Computed values

## amorphous In-Ga-Zn oxide (In:Ga:Zn = 4:2:3), In atom (neighbours O at 2.15, 2.15, 2.19, 2.23, 2.25 and 2.27 Å; nearest metal Zn at 3.03 Å; 4.32 Å from the defect) at an O vacancy (charge +1; the missing O was bonded to 1 In, 1 Ga and 1 Zn; nearest metals In at 1.5 Å, Zn at 2.1 Å, Zn at 2.8 Å, Ga at 3.2 Å and Ga at 3.4 Å)
DFT-r2SCAN results
remark: not checked against measurements; a learned potential made the glass; this method's Ga and In couplings were 30 to 70% too small in two measured radicals; the isotropic part lacks core polarization; this form is never the stable one in HSE06
A_iso(¹¹⁵In): 66.0 MHz
¹¹⁵In hyperfine interaction along the principal axis of weakest coupling: 65.0 MHz
A_mid(¹¹⁵In) (hyperfine principal value of intermediate magnitude): 65.8 MHz
¹¹⁵In hyperfine interaction along the principal axis of strongest coupling: 67.1 MHz

## amorphous InGaZnO4 quenched at 270 K/ps, In atom (neighbours O at 2.13, 2.14, 2.14, 2.15, 2.39 and 2.57 Å; nearest metal Ga at 3.00 Å; 4.71 Å from the defect) at an O vacancy (charge +1; the missing O was bonded to 1 Ga and 2 Zn; nearest metals Ga at 1.6 Å, Zn at 2.0 Å, Zn at 2.4 Å, Ga at 2.7 Å and Ga at 2.7 Å)
LAK on r²SCAN geometries results
remark: not checked against measurements; a learned potential made the glass; the isotropic part lacks core polarization; this form is never the stable one in HSE06
A_iso(¹¹⁵In): 44.5 MHz
¹¹⁵In hyperfine interaction along the principal axis of weakest coupling: 43.4 MHz
A_mid(¹¹⁵In) (hyperfine principal value of intermediate magnitude): 43.5 MHz
¹¹⁵In hyperfine interaction along the principal axis of strongest coupling: 46.8 MHz

## amorphous In-Ga-Zn oxide (In:Ga:Zn = 2:3:1), In atom (neighbours O at 2.06, 2.08, 2.18, 2.20 and 2.37 Å; nearest metal Zn at 3.25 Å; 4.43 Å from the defect) at an O vacancy (charge +1; the missing O was bonded to 2 In and 2 Ga; nearest metals Ga at 1.8 Å, Ga at 2.1 Å, In at 2.2 Å, In at 2.5 Å and Zn at 3.3 Å)
DFT-r2SCAN results
remark: not checked against measurements; a learned potential made the glass; this method's Ga and In couplings were 30 to 70% too small in two measured radicals; the isotropic part lacks core polarization; this form is never the stable one in HSE06
A_iso(¹¹⁵In): 133 MHz
¹¹⁵In hyperfine interaction along the principal axis of weakest coupling: 129 MHz
A_mid(¹¹⁵In) (hyperfine principal value of intermediate magnitude): 130 MHz
¹¹⁵In hyperfine interaction along the principal axis of strongest coupling: 141 MHz

## amorphous 1:1:2 indium-gallium-zinc oxide, In atom (neighbours O at 2.16, 2.18, 2.18, 2.25, 2.26 and 2.31 Å; nearest metal Zn at 3.03 Å; 4.94 Å from the defect) at an O vacancy (charge +1; the missing O was bonded to 1 In and 3 Zn; nearest metals Zn at 1.9 Å, In at 1.9 Å, Zn at 2.3 Å, Zn at 2.5 Å and Zn at 3.5 Å)
HSE06 on r²SCAN geometries results
remark: not checked against measurements; a learned potential made the glass; this method's Ga and In couplings were 30 to 70% too small in two measured radicals; the isotropic part lacks core polarization; this form is never the stable one in HSE06
A_iso(¹¹⁵In): 32.6 MHz
¹¹⁵In hyperfine interaction along the principal axis of weakest coupling: 31.1 MHz
A_mid(¹¹⁵In) (hyperfine principal value of intermediate magnitude): 31.5 MHz
¹¹⁵In hyperfine interaction along the principal axis of strongest coupling: 35.2 MHz